With r²SCAN, we obtain for cubic NbN (Fm3̄m, No. 225) (isotropic in-plane tensile strain, (110) orientation, out-of-plane lattice spacing optimized) (remark: in r2SCAN the structure is unstable, or nearly so, even before it's strained) an average in-plane true stress at 20% biaxial strain of 52.7 GPa, an average in-plane true stress at 22% biaxial strain of 55.5 GPa, an average in-plane true stress at 24% biaxial strain of 57.6 GPa, an average in-plane true stress at 26% biaxial strain of 58.5 GPa, an average in-plane true stress at 28% biaxial strain of 58.3 GPa and an average in-plane true stress at 30% biaxial strain of 57.9 GPa.